Calculated properties

copper germanide Cu8Ge (space group I4/mmm), (1 0 0) surface plane, 7.6 Å thick film by HSE06 -> computed band gap 0.00 eV
SrNi12B6 (space group R-3m), Au substituting for Ni (3-fold site), 4.17% Au by BEEF-vdW -> density of states within about 0.4 eV of the Fermi level 0.506 states/eV per atom
intermetallic Au6AgIn3 (space group P2_1/m) by PBEsol -> lattice constant a 8.397 Å, lattice constant b 4.630 Å, lattice constant c 10.35 Å, density 13.88 g/cm³, mean distance to the nearest neighbour 2.785 Å, β of the conventional cell 103.6 °
Cd4MgHgZn2Te8 (space group Imm2) by PET-OMAD-S+D3(BJ) (machine-learned potential) -> shear modulus (Hill average) 14.49 GPa, Young's modulus (Hill average) 39.27 GPa, highest zone-centre vibration of the computed cell 274.7 cm⁻¹, energy of mixing from Cd2HgZnTe4 and Cd2MgZnTe4 in the Amm2 structure 0.672 meV/atom, Poisson's ratio (Hill average) 0.355, longitudinal speed of sound in a polycrystal 3.266 km/s
O1-nickel(IV) oxide (space group P-3m1), B dopant on an O site, 1 in every 18 substituted by rev-vdW-DF2 -> net spin moment of the cell 1 μB, largest spin moment on one atom 0.318 μB
TiSn2S2Se4 (space group P-3m1), Cl dopant on a Se site (next to 3 Ti), 1 in every 16 substituted by r²SCAN+D3(BJ) (remark: doubtful) -> substitution energy -0.97 eV
lanthanum rhodium germanide LaRhGe (space group I4_1md), (1 1 0) surface plane, 4.6 Å thick film by HSE06 -> density of states within about 0.2 eV of the Fermi level 0.632 states/eV per atom
MgCdSSe (space group Cm), (010) surface, 8.3 Å film by HSE06 -> computed band gap 3.22 eV